Simulation summary

1. bare monoclinic HfO2(-111), I atom (in I3Si; bonded to Si, and to Hf of the surface; one of 2 alike) of reacted SiI4 (split into I3Si (on Hf and O) and I (on Hf)), coverage 0.76 per nm²: r²SCAN ΔSCF on r²SCAN+rVV10 geometries (remark: its lab check passed, but had no case like this; other products may be lower) I 3d5/2 core-level binding energy (CLBE, from the surface's pre-adsorption vacuum level, aligned to one measured peak) 625.97 eV